Computed values

tetragonal LaCdAsO in P4/nmm
functional: r²SCAN
field gradient Vzz (La): 13.0 ×10²¹ V/m²
field gradient's asymmetry (La): 0.00
quadrupole coupling size (La): 64.9 MHz
highest NQR line (La): 13.9 MHz
field gradient Vzz (Cd): -2.26 ×10²¹ V/m²
field gradient's asymmetry (Cd): 0.00